crystal  case  method  remark  Cu-F distance [Å]  Cu-N distance [Å]  F-Cu-N angle [degrees]
gaseous CuF(NH2)⁺  triplet, cation of: amidofluorocopper  ωB97X-D3(BJ)  a ground state's spin is unsure  1.689  1.913  180